BaSr2Pd(001) (No. 63), 10.4 Å thin film by HSE12s → computed bandgap 0.00 eV
Sn2Ge3C(100) (No. 44), 3.9 Å thin film by HISS → computed lowest direct bandgap 1.320 eV
anti-CdI2-type Ta2C, substitutional Bi on the Ta site (BiTa), 1/18 substitution by r2SCAN+SOC (remark: doubtful: it includes the strain energy of another functional's geometry) → substitution energy E_sub 5.94 eV
Zr2Co2Al (Immm), (100) surface, 8.0 Å film by hybrid DFT (HSE06) → computed bandgap 0.00 eV
ZrTi4Ir (C2/m), (100) surface, 8.1 Å film by hybrid DFT (HSE06) (remark: doubtful: it includes the strain energy of another functional's geometry) → surface energy σ 2.42 J m⁻²
Mg3La2Co2 (No. 12) by DFT (r2SCAN) → D(E) averaged from about 0.2 eV below to about 0.2 eV above E_F 0.834 states/eV per atom, spin polarization around the Fermi energy -19.99 %, highest spin magnetic moment among all atomic sites 1.375 μ_B
Al2B5N7 (No. 5) by GFN1-xTB (tight binding) → isotropic shear modulus μ (Hill approximation) 175.4 GPa, polycrystalline Young's modulus (Hill) 430.5 GPa, ν_VRH 0.227, calculated Vickers hardness (empirical relation) 26.49 GPa
MoW3Cr9 (No. 160) by PET-OMat-S (machine-learned potential) → average volume per atom 13.1 Å^3/atom
La4Pt3Au (No. 25) by r2SCAN+SOC → D(E) averaged from about 0.4 eV below to about 0.4 eV above E_F 0.723 states/eV per atom
LiAgGa2S4 (No. 82), substitutional Zn on the Ag site (ZnAg), 1/4 substitution by DFT (PBEsol) → substitution energy E_sub 0.41 eV
HfPtGe (No. 157) by DFT (r2SCAN) → cell parameter a 6.722 Å, lattice parameter c 3.890 Å
W4Mo3(11-20) (No. 160), 6.7 Å thin film by EAM (force field) → surface energy σ 2.40 J m⁻²
stannite-type Cu2ZnSnSe4, substitutional Li on the Sn site (LiSn), 1/4 substitution by vdW-DF-cx (remark: doubtful) → net magnetic moment of the simulation cell (spin only) 0.041 μ_B, highest spin magnetic moment among all atomic sites 0.003 μ_B
Al3GaSe2S2Te2 (No. 1) by hybrid DFT (HSE06) → photon energy at which the absorption coefficient reaches 10 μm⁻¹ 3.631 eV, reflectance (589 nm) 18.05 %, real part of the complex refractive index at 589 nm 2.477, k (589 nm) 0.000, real part of the complex refractive index at 193 nm 2.534, k (193 nm) 2.041
Ruddlesden-Popper Sr2TiO4 (No. 139), substitutional Bi on the Sr site (BiSr), 1/10 substitution by PBEsol+U (remark: doubtful) → net magnetic moment of the simulation cell (spin only) 0.125 μ_B, highest spin magnetic moment among all atomic sites 0.025 μ_B
HfRh6Si4 (No. 187), neutral Rh antisite on the Si site (RhSi) (9-fold site), supercell of 33 atoms by DFT (PBEsol) → D(E) averaged from about 0.4 eV below to about 0.4 eV above E_F 0.633 states/eV per atom
TiCuB(001) (No. 63), 7.5 Å thin film by DFT (LDA) → workfunction 4.30 eV
K2LiBO3 (No. 1), substitutional N on the O site (NO) (site 3 of 3), 1/18 substitution by DFT (r2SCAN) → net magnetic moment of the simulation cell (spin only) 1 μ_B, highest spin magnetic moment among all atomic sites 0.473 μ_B
InTaO4 (Cmmm), neutral O vacancy (next to 1 In and 2 Ta), 24-atom cell, from the pure elements by DFT (PBEsol) → formation energy E_f 4.49 eV
Nb4CoAs(101) (No. 124), 3.9 Å thin film by DFT (PBEsol) → surface energy σ 2.20 J m⁻²
Pd8AgTe2 (No. 12) by PET-MAD-S 1.6 (machine-learned potential) → bulk modulus B 101 GPa
Ta4W3 (No. 166) by DFT (r2SCAN) → D(E) averaged from about 0.4 eV below to about 0.4 eV above E_F 0.792 states/eV per atom
ZrPd2O6 (No. 162) by SevenNet-l3i5 (machine-learned potential) → average volume per atom 11.9 Å^3/atom
GaNbO4 (I-4) by DFT (r2SCAN) → cell parameter a 5.971 Å, lattice parameter c 8.440 Å
YAgAl (P31m), Ni substituting for Ag (next to 6 Al and 3 Y), 1 in 9 by DFT (PBEsol) → D(E) averaged from about 0.4 eV below to about 0.4 eV above E_F 0.620 states/eV per atom
Pt6AuCu5 (No. 71) by EAM (force field) → isotropic shear modulus μ (Hill approximation) 53.57 GPa, polycrystalline Young's modulus (Hill) 147.7 GPa, ν_VRH 0.378, polycrystalline longitudinal sound velocity 3.960 km/s, polycrystalline transverse sound velocity 1.752 km/s, elastic-constant Debye temperature T_D 248.1 K
CsNaTiO3 (No. 63), substitutional vanadium on the Ti site, 1/8 substitution by r2SCAN+D3(BJ) → net magnetic moment of the simulation cell (spin only) 1 μ_B, highest spin magnetic moment among all atomic sites 0.765 μ_B
SrSeO3(100) (No. 11), 8.4 Å thin film by TASK → IP 5.27 eV
V5Cr3(110) (No. 123), 10.2 Å thin film by HSE12s → D(E) averaged from about 0.2 eV below to about 0.2 eV above E_F 0.671 states/eV per atom
SrPb2Ti3O9 (No. 6), substitutional Nb on the Ti site (NbTi) (site 2 of 3), 1/6 substitution by hybrid DFT (HSE06) (remark: doubtful: it includes the strain energy of another functional's geometry) → substitution energy E_sub 1.89 eV
Lu5Si3O (No. 69), neutral O vacancy (VO), 36 atoms per supercell, pure elements as reference by DFT (r2SCAN) → formation energy E_f 6.45 eV
Cs5HF4(110) (No. 87), 20.1 Å thin film by hybrid DFT (HSE06) → surface energy σ 0.18 J m⁻²